| compound | case | functional | remark | result |
|---|---|---|---|---|
| gaseous GaH2(SMe) | name: dihydrido(methanethiolato)gallium | binary-encounter-Bethe (BEB) theory on Hartree-Fock orbitals with an ωB97M-V threshold | not checked against measurements | total ionization cross section at an incident electron energy of 70 eV 10.4 Å²; total ionization cross section at an incident electron energy of 100 eV 9.94 Å²; total ionization cross section at an incident electron energy of 200 eV 7.75 Å²; total ionization cross section at an incident electron energy of 500 eV 4.61 Å²; total ionization cross section at an incident electron energy of 1000 eV 2.85 Å² |
| reaction Ir(acac)3(g) + 69/2 H2O2(g) → Ir(s) + 15 CO2(g) + 45 H2O(g) | acac: acetylacetonate | r²SCAN+rVV10//rev-vdW-DF2 | this method missed its lab check, putting depositions too far uphill | ΔE_rxn (electronic) -109.70 eV; reaction free energy at 200 °C with each gas at 1 bar -126.66 eV; reaction free energy at 300 °C with each gas at 1 bar -129.99 eV; reaction free energy at 400 °C with each gas at 1 bar -133.24 eV |